1. CaYAsS (space group R3m), on the lattice of CaYPS: rSCAN theoretical energy band gap 0.54 eV
2. Al₂Ti (space group Cmmm), [100]–[001] shear strain: +6.75%: DFT-HSE06 (remark: without LO-TO splitting) highest optical phonon frequency at Γ 394 cm-1
3. Cl₆GeK₂Zn (space group R3): PET-OMat-S (machine-learned potential) elastic tensor component C44 3.66 GPa, Poisson's ratio (Voigt–Reuss–Hill average) 0.317, polycrystalline longitudinal sound velocity 2.448 km s⁻¹, S-wave velocity of the polycrystalline material 1.268 km s⁻¹, elastic-constant Debye temperature TD 129.8 K
4. CsIrSe₂ (space group P6₃/mmc): rSCAN formation enthalpy -0.70 eV per atom